First-principles data

r²SCAN+rVV10 shifted to the HSE06 gap gives NaYTeS (space group R3m) a static refractive index n(0) of 2.47, an ion-clamped dielectric constant of 6.09, a n at 589 nm of 2.71, a birefringence in the long-wavelength limit of 0.157, a birefringence at a wavelength of 589 nm of 0.285 and an optical absorption edge at 1 μm⁻¹ (direct transitions only) of 2.92 eV.
r²SCAN shifted to the HSE06 gap gives Na4Sc3AlO8 (space group R-3m, #166) an optical absorption edge at 1 μm⁻¹ (direct transitions only) of 5.92 eV, a calculated blueshift of the absorption onset from the bandgap of 0.32 eV, an optical absorption edge at 10 μm⁻¹ (direct transitions only) of 6.43 eV, an α_dir(589 nm) of 0.00 per μm and an ideal solar cell efficiency for a 0.5 μm thick absorber with direct absorption only of 0.0 %.
r2SCAN meta-GGA gives SrMgAu10 (space group Pmmm, #47) a 5d-projected electron count per Au site in the occupied bands of 9.8 and an occupied Au 5d band center relative to the Fermi level of -4.57 eV.
r2SCAN meta-GGA predicts that Ta4Fe3 (space group P6/mmm, #191) has a net magnetization of 0.54 T and an electron spin polarisation at εF of 23 %.
r2SCAN meta-GGA gives Ti2Co2Cu2GaAl (space group P-4m2, #115) a magnetization M of 0.00 Bohr magnetons per atom.
r²SCAN+rVV10 predicts that NiCoSe4 (space group C2/m) has an avg. Bader charge (Ni) of 0.47 e, an avg. Bader charge (Co) of 0.53 e and an avg. Bader charge (Se) of -0.25 e.
r²SCAN+rVV10 predicts that PbEu3I8 (space group P3m1) has a Nv at 300 K of 1.1e+21 cm^-3, a separation of the two highest valence bands in the VBM spin channel of 0.00 eV and an E_VBM − E_VBM(opposite spin) of 2.41 eV.
r2SCAN meta-GGA gives NaBaPdH3 (space group P6_3/mmc, #194) an electric field gradient Vzz at Na of -0.116 ×10²¹ V/m², an asymmetry parameter of the electric field gradient at Na of 0.00, a modulus of the sodium nuclear quadrupole coupling e²Qq/h of 0.291 MHz, a highest nuclear quadrupole resonance frequency of sodium of 0.146 MHz, an electric field gradient Vzz at Ba of 11.0 ×10²¹ V/m² and an asymmetry parameter of the electric field gradient at Ba of 0.00.
r²SCAN+rVV10 gives Ba2Al2Sb3 (space group C2/m, #12) an E_form of -0.76 eV atom⁻¹.
HSE06 hybrid DFT gives Ca4Ru2O9 (space group P2_1/c, #14) a calculated Eg (direct) of 2.59 eV.
r2SCAN meta-GGA predicts that NaPd3Sn2 (space group P6mm, #183) has a Pd 4d partial density of states at the Fermi level per eV per Pd atom of 0.46, a Sn 5s partial density of states at the Fermi level per eV per Sn atom of 0.049 and a Sn 5p partial density of states at the Fermi level per eV per Sn atom of 0.65.
r2SCAN meta-GGA gives BaCe2NpN5 (space group Immm, #71) an avg. Bader charge (Ba) of 1.45 e, an avg. Bader charge (Ce) of 1.96 e, an avg. Bader charge (Np) of 2.27 e and an avg. Bader charge (N) of -1.53 e.
r2SCAN meta-GGA predicts that CaMgPt2 (space group Pmmm, #47) has an E_form of -0.86 eV atom⁻¹.
r2SCAN meta-GGA gives FeNi6Cu (space group P-6m2, #187) a CIELAB lightness L* of 86, an a* value of 0.00, a CIE b* of 2 and a chroma in the CIE L*a*b* colour space of 2.
r2SCAN meta-GGA predicts that the 193Ir Mössbauer parameters of MgZr3Ir4 (space group R-3m, #166) has an average Mössbauer isomer shift (IS) referenced to iridium metal of 1.20 mm/s.
r2SCAN meta-GGA predicts that Y3GeS2 (space group Immm, #71) has an avg. Bader charge (Y) of 1.77 e, an avg. Bader charge (Ge) of -2.12 e and an avg. Bader charge (S) of -1.60 e.
r2SCAN meta-GGA gives Y8RuAl3 (space group P6_3mc, #186) a nearest-neighbour Y–Ru distance of 2.78 Å and a nearest-neighbour Y–Al distance of 3.01 Å.
r2SCAN meta-GGA predicts that TaNb3Se2 (space group C2/m, #12) has a DOS at the Fermi level of 0.50 per eV per atom.
r²SCAN+rVV10 predicts that Ca2Zn3Bi4 (space group Cmce, #64) has a volume-normalised absorption cross-section of a small spherical particle in water over 400–700 nm of 10 μm²/μm³ and a volume-normalised absorption cross-section of a small spherical particle in water over 700–1350 nm of 3.3 μm²/μm³.
r²SCAN+rVV10 gives Cs2RbAs (space group P6_3/mmc, #194) an E_form of -0.46 eV atom⁻¹.
r²SCAN+rVV10 gives C5H10N2O8Zn (space group P-1, #2) a nearest-neighbour Zn–O distance of 2.03 Å.
r2SCAN meta-GGA gives Mg2AlSn (space group P21/m) an average interband ε₂ between 800 and 2500 nm of 14.
r²SCAN+rVV10 gives PtAgBi2 (space group P-3m1, #164) a cell volume per atom of 24.1 Å3/atom.
r2SCAN meta-GGA gives LaRhGa2 (space group Cmcm, #63) a volume-normalised absorption cross-section of a small spherical particle in water over 400–700 nm of 16 μm²/μm³ and a volume-normalised absorption cross-section of a small spherical particle in water over 700–1350 nm of 5.8 μm²/μm³.
r2SCAN meta-GGA predicts that Ca2AgGeSi2 (space group Fmmm) has an unscreened plasma energy of the conduction electrons of 1.96 eV, a lowest bare plasma energy over all polarisations of 1.65 eV, a first (lowest) plasmon energy of 13.29 eV, a solar energy absorption of an opaque layer of 57 %, a daylight transmittance of a 10 nm film of 23 % and a width of the photon-energy range with hyperbolic dispersion of 0.00 eV.
r2SCAN meta-GGA gives monoclinic KDyW2O8 an E_form of -2.79 eV atom⁻¹.
r²SCAN+rVV10 gives C14H4Br10 (space group P-1, #2) an E_form of 0.14 eV atom⁻¹.
r2SCAN meta-GGA predicts that Pt14CuGe (space group Cmmm, #65) has a nearest-neighbour Pt–Ge distance of 2.60 Å, a nearest-neighbour Pt–Cu distance of 2.61 Å and a distance between nearest platinum atoms of 2.70 Å.
r²SCAN shifted to the HSE06 gap gives NaAgZn2F6 (space group C2/c, #15) a static refractive index n(0) of 1.51, an ion-clamped dielectric constant of 2.27, a n at 589 nm of 1.52, a birefringence in the long-wavelength limit of 0.015, a birefringence at a wavelength of 589 nm of 0.015 and a Vd of 62.
r2SCAN meta-GGA gives CoS (space group P4/m, #83) a magnetization M of 0.00 Bohr magnetons per atom.
r2SCAN meta-GGA predicts that La6Co3Ag (space group P2_1/m, #11) has a 5d-projected electron count per La site in the occupied bands of 2.3, an occupied La 5d band center relative to the Fermi level of -1.59 eV, a 4f-projected electron count per La site in the occupied bands of 0.2, an occupied La 4f band center relative to the Fermi level of -1.36 eV, a 3d-projected electron count per Co site in the occupied bands of 8.0 and an occupied Co 3d band center relative to the Fermi level of -1.53 eV.
r2SCAN meta-GGA predicts that Sr2NiZn3Ga4 (space group P-4m2, #115) has an imaginary part of the interband dielectric function at 0.5 eV of 77, an imaginary part of the interband dielectric function at 0.75 eV of 36, an imaginary part of the interband dielectric function at 1 eV of 25, an imaginary part of the interband dielectric function at 1.25 eV of 22, an imaginary part of the interband dielectric function at 1.5 eV of 27 and an imaginary part of the interband dielectric function at 2 eV of 12.